Simulation summary

When orthorhombic Pd$_2$S$_3$ [Pmmn] is calculated with DFT (r2SCAN) (remark: doubtful: it includes the strain energy of another functional's geometry), the E$_{form}$ is -0.4 eV/atom. When monoclinic K$_2$PbSn$_2$Se$_4$ [C2/m] is calculated with hybrid DFT (HSE06), the E$_{form}$ is -0.8 eV/atom. When a two-dimensional crystal of monoclinic Ca$_2$HgBr$_6$ [C2/m] (number of layers: 1) is calculated with r2SCAN+D3(BJ), the E$_{form}$ is -1.8 eV/atom. When LaCuIn2 [Cmcm] is calculated with r2SCAN+SOC, the E$_{form}$ is -0.5 eV/atom. We ran DFT (r2SCAN) on monoclinic InGa$_2$Al$_2$P$_3$Sb$_2$ [C2] and found that its E$_{form}$ is -0.4 eV/atom. When monoclinic PdGeS$_2$Te [C2/m] is calculated with vdW-DF-cx, the E$_{form}$ is -0.4 eV/atom. When tetragonal SnGeO$_4$ [I4$_1$md] is calculated with DFT (PBEsol), the E$_{form}$ is -1.7 eV/atom. We ran N12 on rhombohedral Pt$_3$Cu$_2$ [R$\bar{3}$m] (remark: doubtful: it includes the strain energy of another functional's geometry) and found that its E$_{form}$ is -0.1 eV/atom. We ran DFT (PBEsol) on orthorhombic BaCaSn [Pnma] and found that its E$_{form}$ is -0.7 eV/atom. When orthorhombic Hf$_3$Zr$_2$MnGaSb$_2$ [Amm2] is calculated with rev-vdW-DF2 (remark: doubtful: it includes the strain energy of another functional's geometry), the E$_{form}$ is -0.4 eV/atom. We ran hybrid DFT (HSE06) on trigonal LiYCu$_2$P$_2$ [P$\bar{3}$m1] (remark: doubtful: it includes the strain energy of another functional's geometry) and found that its E$_{form}$ is -0.9 eV/atom. When tetragonal Cd$_4$SnS$_5$ [I4/mmm] is calculated with DFT (r2SCAN), the E$_{form}$ is -0.7 eV/atom.